Computed values

We ran r²SCAN+SOC on Hf substituting for Ti (Hf_Ti) in tetragonal Ti2In5 (P4/mbm) (1 in every 8 substituted) (remark: doubtful: it includes the strain energy of another functional's geometry) and found that its substitution energy is 0.01 eV.
We ran HSE on Se substituting for As in Sc3AsTe3 (P21/m) (1 in 4) and found that its substitution energy is -0.61 eV.
When Zn substituting for As (Zn_As) (9-fold site) in hexagonal CaPd6As4 (P-6m2) (1 in every 12 substituted) is calculated with HSE (remark: doubtful: it includes the strain energy of another functional's geometry), the substitution energy is -0.75 eV.
When Cu substituting for Mg (Cu_Mg) (11-fold site) in beta′-Mg9Si5 (1 in every 18 substituted) is calculated with HSE, the substitution energy is 1.00 eV.
When Hg substituting for Zn (Hg_Zn) (site 1 of 2) in rhombohedral CdZn2S3 (R3m) (1 in every 8 substituted) is calculated with HSE (remark: doubtful: it includes the strain energy of another functional's geometry), the substitution energy is 1.46 eV.
We ran GGA-PBEsol on Te substituting for As (Te_As) (site 2 of 2) in tetragonal In4As3Sb (P-4m2) (1 in every 12 substituted) (remark: doubtful) and found that its substitution energy is -0.07 eV.
We ran HSE on O substituting for S (site 1 of 3) in Ti3InS6 (P-3m1) (1 in 24) (remark: doubtful: it includes the strain energy of another functional's geometry) and found that its substitution energy is -1.93 eV.
When Si substituting for Ga (Si_Ga) (site 5 of 8) in monoclinic Ga8P2As5Sb (Pm) (1 in every 16 substituted) is calculated with GGA-PBEsol (remark: doubtful), the substitution energy is 1.07 eV.
We ran GGA-PBEsol on As substituting for S (As_S) (site 2 of 3) in triclinic Mg2Pb4S3Se3 (P1) (1 in every 6 substituted) and found that its substitution energy is 1.68 eV.
When Sn substituting for Hf (Sn_Hf) (next to 2 S and 4 Se) in a sheet of Hf2Zr3S7Se3 (1 in every 4 substituted) is calculated with optB86b-vdW (remark: doubtful: it includes the strain energy of another functional's geometry), the substitution energy is 3.72 eV.
We ran r²SCAN on Al substituting for Zn (Al_Zn) (6-fold site) in hexagonal SrZn5 (P6/mmm) (1 in every 30 substituted) and found that its substitution energy is 0.05 eV.
When Sb substituting for Ge (Sb_Ge) (site 1 of 2) in tetragonal Y8Ge5Te (I-4) (1 in every 10 substituted) is calculated with PET-OMat-S (machine-learned potential), the substitution energy is -0.21 eV.
When Pb substituting for Cu (Pb_Cu) in stannite-type copper cobalt tin sulfide (1 in every 8 substituted) is calculated with vdW-DF-cx (remark: doubtful: it includes the strain energy of another functional's geometry), the substitution energy is 1.00 eV.
We ran GGA-PBEsol on Ir substituting for Co in Heusler TiCo2Al (Fm-3m) (1 in 16) and found that its substitution energy is -0.62 eV.
We ran vdW-DF2 on P substituting for Se (P_Se) in monoclinic YAgSSe (P21) (1 in every 8 substituted) (remark: doubtful: it includes the strain energy of another functional's geometry) and found that its substitution energy is 1.93 eV.
When Lu substituting for Ti (Lu_Ti) in geikielite (magnesium titanate) (R-3) (1 in every 8 substituted) is calculated with PET-OMat-S (machine-learned potential), the substitution energy is 1.02 eV.
We ran GGA-PBEsol on Ge substituting for Sn (Ge_Sn) (9-fold site) in monoclinic Sr3Ga2Sn3 (P21/m) (1 in every 12 substituted) and found that its substitution energy is 0.17 eV.
We ran r²SCAN+rVV10 on Br substituting for S (Br_S) (site 6 of 7) in monoclinic Ag4CdGe2S7 (Cc) (1 in every 14 substituted) and found that its substitution energy is 0.41 eV.
We ran r²SCAN+rVV10 on Ni substituting for Pt in HfRhPtZn (I-4m2) (1 in 8) and found that its substitution energy is 1.37 eV.
We ran GGA-PBEsol on Mo substituting for Cr (Mo_Cr) in tetragonal BaCrO4 (barium chromate) (I41/a) (1 in every 10 substituted) and found that its substitution energy is -0.74 eV.
When Cd substituting for In in RuIn2 (P4/mmm) (1 in 16) is calculated with HSE, the substitution energy is 0.40 eV.
When Cd substituting for Zn (Cd_Zn) (site 2 of 2) in tetragonal BeHgZn2Te4 (I-4) (1 in every 10 substituted) is calculated with PET-OMat-S (machine-learned potential), the substitution energy is 0.01 eV.
We ran r²SCAN+rVV10 on K substituting for Ba (K_Ba) in rhombohedral NaBa3RuO6 (R-3c) (1 in every 12 substituted) (remark: not the ground state) and found that its substitution energy is 3.69 eV.
When Ta substituting for W (Ta_W) in rhombohedral Nb3WC4 (R-3m) (1 in every 4 substituted) is calculated with HSE, the substitution energy is -2.02 eV.
We ran GGA-PBEsol on Co substituting for Pt (Co_Pt) in Cr3Si-type V3Pt (1 in every 8 substituted) and found that its substitution energy is 0.97 eV.
We ran HSE on Sb substituting for Zr (Sb_Zr) in monoclinic Tl2ZrS3 (P21/m) (1 in every 4 substituted) (remark: doubtful: it includes the strain energy of another functional's geometry) and found that its substitution energy is 5.18 eV.
We ran HSE on Ga substituting for Ta in TaB2 (P-3m1) (1 in 18) (remark: doubtful: it includes the strain energy of another functional's geometry) and found that its substitution energy is 4.17 eV.
We ran mBEEF on Sn substituting for Mg (Sn_Mg) in orthorhombic Mg3La4 (Cmmm) (1 in every 12 substituted) (remark: doubtful: it includes the strain energy of another functional's geometry) and found that its substitution energy is -1.75 eV.
When Si substituting for Ga (Si_Ga) in orthorhombic Ba2Pt3Ga (Pmm2) (1 in every 4 substituted) is calculated with BEEF-vdW (remark: doubtful: it includes the strain energy of another functional's geometry), the substitution energy is -0.15 eV.
When Y substituting for Ba in KBa4Bi3O (Fmmm) (1 in 16) is calculated with MACE-MPA-0 (machine-learned potential), the substitution energy is 0.29 eV.
We ran HSE on H substituting for O (H_O) (next to 1 Si) in tetragonal SnGeSi2O8 (P-4) (1 in every 16 substituted) (remark: doubtful: it includes the strain energy of another functional's geometry) and found that its substitution energy is 4.43 eV.
We ran r²SCAN+rVV10 on H substituting for O (H_O) (site 4 of 6) in triclinic P2WO8 (P-1) (1 in every 32 substituted) and found that its substitution energy is 5.36 eV.